Q: What does r2SCAN give for Al6CuPt4Rh (space group I4/mmm, #139)?
A: The D(E) averaged from about 0.4 eV below to about 0.4 eV above E_F is 0.316 states/eV per atom.

Q: What does r2SCAN+SOC give for WAlS4 (space group Cmmm)?
A: The D(E) averaged from about 0.4 eV below to about 0.4 eV above E_F is 0.507 states/eV per atom.

Q: What does PBEsol give for Y3GeSe2 (space group C2/m)?
A: The D(E) averaged from about 0.4 eV below to about 0.4 eV above E_F is 0.305 states/eV per atom and the highest Γ-point phonon frequency of the simulation cell is 214.7 1/cm.

Task: estimate the HSE06 result for Pd2TaV (space group P4mm, #99).
Answer: D(E) averaged from about 0.4 eV below to about 0.4 eV above E_F 0.621 states/eV per atom, highest Γ-point phonon frequency of the simulation cell 273.8 1/cm and formation energy referenced to the P4/nmm phases of TaPd and VPd 16.50 meV per atom

Q: What does PBEsol give for W2Mo3 (space group Fmmm) (remark: doubtful: it relaxed to a cell whose proportions differ from the given one's by over 8%)?
A: The D(E) averaged from about 0.4 eV below to about 0.4 eV above E_F is 0.566 states/eV per atom.

Task: estimate the r2SCAN result for In2GaBSb4 (space group Pmm2).
Answer: D(E) averaged from about 0.4 eV below to about 0.4 eV above E_F 0.065 states/eV per atom

Q: What does OFR2 give for CaCo2SiP (space group Fmm2)?
A: The D(E) averaged from about 0.4 eV below to about 0.4 eV above E_F is 0.615 states/eV per atom.

Q: What does HSE06 give for YMgB4 (space group P6/mmm) (1 + 1 superlattice)?
A: The D(E) averaged from about 0.4 eV below to about 0.4 eV above E_F is 0.209 states/eV per atom, the shear modulus (VRH average) is 113.3 GPa, the Young's modulus (Voigt–Reuss–Hill average) is 273.3 GPa, the elastic stiffness c11 is 381.1 GPa, the elastic stiffness c12 is 67.84 GPa and the elastic stiffness c13 is 47.80 GPa.

Q: What does OFR2 give for Hf4Ti4BiAsSb2 (space group Amm2)?
A: The D(E) averaged from about 0.4 eV below to about 0.4 eV above E_F is 0.647 states/eV per atom.

Q: What does HSE06 give for Cr2MoV3W2 (space group I4mm, #107)?
A: The D(E) averaged from about 0.4 eV below to about 0.4 eV above E_F is 0.523 states/eV per atom, the shear modulus (VRH average) is 84.25 GPa, the Young's modulus (Voigt–Reuss–Hill average) is 228.7 GPa, the highest Γ-point phonon frequency of the simulation cell is 356.0 1/cm, the formation energy referenced to the P4mm phases of WMo2Cr and WV2Cr is -33.90 meV per atom and the Poisson's ratio (Voigt–Reuss–Hill average) is 0.357.

Task: estimate the r2SCAN result for Al4Ir5Mo2Ru (space group I4/mmm, #139) (+0.8% uniaxial strain along [100]).
Answer: D(E) averaged from about 0.4 eV below to about 0.4 eV above E_F 0.284 states/eV per atom, energy difference ΔE with respect to the unstrained lattice 1.034 meV per atom and uniaxial stress (tension positive) 2.954 GPa

Q: What does PBEsol give for ordered Sn0.4Ge0.3Si0.3 (space group R3m, #160)?
A: The D(E) averaged from about 0.4 eV below to about 0.4 eV above E_F is 0.169 states/eV per atom.